## B2 VRu in Pm-3m, +1.5% uniaxial strain along [111]
HISS results
DOS within ~0.2 eV of EF: 0.964 states/eV per atom
average vF: 4.732 10⁵ m/s
E_strain: -7.375 meV/atom
uniaxial stress (tension positive): -2.291 GPa

## Ag2Sc3Mg in P4/mmm
TPSS results
DOS within ~0.2 eV of EF: 1.010 states/eV per atom

## AgTeF6 in Fm-3m
PBEsol+D3 results
DOS within ~0.2 eV of EF: 0.168 states/eV per atom

## NiHfSi4 in R-3m
r2SCAN meta-GGA results
remark: doubtful: the average over energy may be far from the value at the Fermi level itself, and can even change the other way
DOS within ~0.2 eV of EF: 0.315 states/eV per atom

## beta-Sn in I41/amd, +1% uniaxial strain along [001]
r²SCAN-L results
DOS within ~0.2 eV of EF: 0.485 states/eV per atom
average vF: 12.07 10⁵ m/s
E_strain: 0.466 meV/atom
uniaxial stress (tension positive): 0.540 GPa

## YPt4CuGa2 in P4/mmm
HISS+SOC results
DOS within ~0.2 eV of EF: 0.270 states/eV per atom

## GaNi8 in I4/mmm
PBEsol+SOC results
DOS within ~0.2 eV of EF: 1.419 states/eV per atom
largest local spin magnetic moment μ_spin: 0.409 μB
maximum absolute local orbital moment: 0.031 μB

## PtNbS3Se in P3m1
SCAN+rVV10 results
DOS within ~0.2 eV of EF: 0.651 states/eV per atom

## GaRe3 in Fm-3m, constrained to the Mn3Ga lattice
r²SCAN-L results
DOS within ~0.2 eV of EF: 0.759 states/eV per atom

## Ru2CaAs2 in I4/mmm
DFT-LDA results
DOS within ~0.2 eV of EF: 0.305 states/eV per atom

## Zn5Ge in C2/m
vdW-DF3-opt1 results
DOS within ~0.2 eV of EF: 0.283 states/eV per atom

## PdMn5 in P4/mmm
PBEsol+SOC results
remark: doubtful
DOS within ~0.2 eV of EF: 1.326 states/eV per atom
largest local spin magnetic moment μ_spin: 2.032 μB
maximum absolute local orbital moment: 0.017 μB